Task: estimate the RPBE-D3//r2SCAN+rVV10 result for SiMe3(OH) adsorbed on α-quartz SiO2(0001) with 9.7 geminal silanols per nm² (coverage 0.70 per nm², intact) (remark: the same calculation in r2SCAN+rVV10 missed its lab check).
Answer: adsorption energy E_ads (negative = exothermic) -0.62 eV